When a single Co atom adsorbed on the Cu(100) surface at 1/4 ML O coverage is calculated with transition-state theory on r2SCAN+rVV10 (remark: not checked against measurements; the added element's arrangement is assumed; the prefactor is assumed, and may be tenfold off), the single-path hopping rate in the most favourable direction at 25 °C is 9.9e-07 s⁻¹, the single-path hopping rate in the most favourable direction at 100 °C is 0.0074 s⁻¹, the single-path hopping rate in the most favourable direction at 250 °C is 210 s⁻¹ and the single-path hopping rate in the most favourable direction at 400 °C is 66000 s⁻¹. We ran transition-state theory on RPBE with r2SCAN+rVV10's prefactor on a single cobalt adatom on platinum (111) subjected to 3% in-plane biaxial compression (remark: not checked against measurements; only a scale, as the barrier is under 3 kT) and found that its single-path hopping rate in the most favourable direction at 400 °C is 1.5e+11 s⁻¹.